the fcc Cu Σ5(001) twist GB with F solute (1.56 solute atoms/nm²) was studied in DFT-PBEsol (remark: the same calculation in r2SCAN missed its lab check), where its segregation energy from its most stable site in bulk Cu (negative if bound) (most stable site) equals -0.69 eV.